DFT results

O-back-bonded Si dangling bond (two Si neighbours plus one O) near SiO2 on Si(001), model 3, 0.7 Å into the Si from interface 2, total charge 0, reaction: Si-H + H′2 → Si-H′ + HH′ by RPBE + transition-state theory with a kT/h prefactor (remark: one path at one site in one model; the same calculation in HSE06 missed its lab check) → log10 of the ZPE-corrected forward rate constant in s⁻¹ at 125 °C -3.0, log10 of the ZPE-corrected forward rate constant in s⁻¹ at 400 °C 3.7
dangling bond on a silicon atom with two Si and one O nearest neighbors, in the vicinity of the HfSiO4/Si(001) interface, 0.6 Å into the Si from interface 2, the lower (001) face of Si against HfSiO4, total charge 0, reaction: Si-Cl + H2O → Si-OH + HCl by RPBE + transition-state theory with a kT/h prefactor (remark: one path at one site in one model; more than one step, with one saddle converged; not checked against measurements) → log10 of the ZPE-corrected forward rate constant in s⁻¹ at 125 °C -5.7, log10 of the ZPE-corrected forward rate constant in s⁻¹ at 400 °C 2.1
native N atom near the interface of Si4O5N2 on Si(001), 0.6 Å into the Si from interface 1, total charge +1, reaction: H in a bond of the channel → H on the interface's N by r2SCAN + transition-state theory with a kT/h prefactor (remark: one path at one site in one model; not checked against measurements) → log10 of the ZPE-corrected forward rate constant in s⁻¹ at 125 °C -3.5, log10 of the ZPE-corrected forward rate constant in s⁻¹ at 400 °C 3.4
ordinary bond between two Si atoms near the boundary between SiO2 and Si0.75Ge0.25(001) epitaxially strained to Si, 1.5 Å into the Si0.75Ge0.25 from interface 1, total charge +1, reaction: Si-H-Si → Si-Si + H on a nearby anion by r2SCAN + transition-state theory with a kT/h prefactor (remark: one path at one site in one model; not checked against measurements) → log10 of the ZPE-corrected forward rate constant in s⁻¹ at 125 °C -9.6, log10 of the ZPE-corrected forward rate constant in s⁻¹ at 400 °C -0.2, log10 of the backward rate constant in s⁻¹, including ZPE correction, at 125 °C -4.2, log10 of the backward rate constant in s⁻¹, including ZPE correction, at 400 °C 3.0
•Ge≡Ge3 defect near the GeO2/Ge(001) interface, 0.9 Å into the Ge from interface 1, total charge 0, reaction: Ge-H + NH3 → Ge-NH2 + H2 by RPBE + transition-state theory with a kT/h prefactor (remark: one path at one site in one model; a route with other bond changes is lower; an end point may not be fully relaxed; not checked against measurements) → log10 of the ZPE-corrected forward rate constant in s⁻¹ at 125 °C -7.1, log10 of the ZPE-corrected forward rate constant in s⁻¹ at 400 °C 1.3, log10 of the backward rate constant in s⁻¹, including ZPE correction, at 125 °C -7.7, log10 of the backward rate constant in s⁻¹, including ZPE correction, at 400 °C 1.0
a regular As-As bond near the interface of Al2O3 on As-terminated GaAs(001), 1.0 Å into the GaAs from interface 1, the upper As-terminated (001) face of GaAs against Al2O3, total charge 0, reaction: among the atoms of As-As + HF, a step that breaks As-H and forms As-H by r2SCAN + transition-state theory with a kT/h prefactor (remark: one path at one site in one model; a more direct path may be much lower; not checked against measurements) → log10 of the ZPE-corrected forward rate constant in s⁻¹ at 125 °C -8.4, log10 of the ZPE-corrected forward rate constant in s⁻¹ at 400 °C 0.5, log10 of the backward rate constant in s⁻¹, including ZPE correction, at 125 °C -1.2, log10 of the backward rate constant in s⁻¹, including ZPE correction, at 400 °C 4.8
Si dangling bond (backed by one Ge, one O and one Si) near the interface of HfO2/SiO2 on Si0.5Ge0.5(001) strained to Si, 0.4 Å into the Si0.5Ge0.5 from interface 4, the lower (001) face of Si0.5Ge0.5 against SiO2, total charge 0, reaction: Si-H + HF → Si-F + H2 by HISS + transition-state theory with a kT/h prefactor (remark: one path at one site in one model; an end point may not be fully relaxed; not checked against measurements) → log10 of the ZPE-corrected forward rate constant in s⁻¹ at 125 °C -8.6, log10 of the ZPE-corrected forward rate constant in s⁻¹ at 400 °C 0.4, log10 of the backward rate constant in s⁻¹, including ZPE correction, at 125 °C -22.0, log10 of the backward rate constant in s⁻¹, including ZPE correction, at 400 °C -7.5
an O vacancy near the interface of SiO2 on the polar faces of GaN, 3.0 Å into the amorphous SiO2 from interface 1, the Ga face, (0001), of GaN against SiO2, total charge 0, reaction: among the atoms of Si-Si + HF, a step that breaks Ga-F, Si-Si and O-H and forms Ga-H, Si-F and Si-F by r2SCAN + transition-state theory with a kT/h prefactor (remark: one path at one site in one model; a more direct path may be much lower; more than one step, with one saddle converged; not checked against measurements) → log10 of the ZPE-corrected forward rate constant in s⁻¹ at 125 °C -2.4, log10 of the ZPE-corrected forward rate constant in s⁻¹ at 400 °C 4.1, log10 of the backward rate constant in s⁻¹, including ZPE correction, at 125 °C -19.0, log10 of the backward rate constant in s⁻¹, including ZPE correction, at 400 °C -5.7
Ga3≡N• dangling bond near the SiO2/polar Al0.25Ga0.75N interfaces, 1.0 Å into the Al0.25Ga0.75N from interface 2, the N face, (000-1), of Al0.25Ga0.75N against SiO2, total charge 0, reaction: N-H + H′2 → N-H′ + HH′ by HSE06 + transition-state theory with a kT/h prefactor (remark: one path at one site in one model; not checked against measurements) → log10 of the ZPE-corrected forward rate constant in s⁻¹ at 125 °C -31.5, log10 of the ZPE-corrected forward rate constant in s⁻¹ at 400 °C -13.2, log10 of the backward rate constant in s⁻¹, including ZPE correction, at 125 °C -31.5, log10 of the backward rate constant in s⁻¹, including ZPE correction, at 400 °C -13.2
dangling bond of N3≡Ga• type near the Si3N4 interface with both polar faces of Al0.25Ga0.75N, 0.6 Å into the Al0.25Ga0.75N from interface 1, the metal face, (0001), of Al0.25Ga0.75N against Si3N4, total charge 0, reaction: Ga-H → bare Ga + H on a nearby anion by RPBE + transition-state theory with a kT/h prefactor (remark: one path at one site in one model; a route with other bond changes is lower; not checked against measurements) → log10 of the ZPE-corrected forward rate constant in s⁻¹ at 125 °C -17.9, log10 of the ZPE-corrected forward rate constant in s⁻¹ at 400 °C -5.1
an O vacancy near the interface of Al2O3 on Si(001), 2.8 Å into the amorphous Al2O3 from interface 1, the upper (001) face of Si against Al2O3, total charge +1, reaction: H in the O vacancy → the vacancy + H on a nearby anion by HISS + transition-state theory with a kT/h prefactor (remark: one path at one site in one model; not checked against measurements) → log10 of the ZPE-corrected forward rate constant in s⁻¹ at 125 °C -30.8, log10 of the ZPE-corrected forward rate constant in s⁻¹ at 400 °C -12.7, log10 of the backward rate constant in s⁻¹, including ZPE correction, at 125 °C 4.0, log10 of the backward rate constant in s⁻¹, including ZPE correction, at 400 °C 7.9
O vacancy near the interface between amorphous SiO2 and monolayer MoS2, SiO2 on top, 4.5 Å into the amorphous SiO2 from interface 1, total charge +1, reaction: Si-H-Si → Si-Si + H on a nearby anion by r2SCAN+rVV10 + transition-state theory with a kT/h prefactor (remark: one path at one site in one model; not checked against measurements) → log10 of the ZPE-corrected forward rate constant in s⁻¹ at 125 °C -12.4, log10 of the ZPE-corrected forward rate constant in s⁻¹ at 400 °C -1.8